DFT results

| formula | symmetry | functional | DOS near E_F (about ±0.2 eV) [states/eV per atom] |
|---|---|---|---|
| In2Al3N3P2 | R3m | BLYP | 0.077 |